compound	symmetry	theory	computed band gap [eV]
ordered Mg₀.₂Cd₀.₆Hg₀.₂S	R3m	r²SCAN	1.09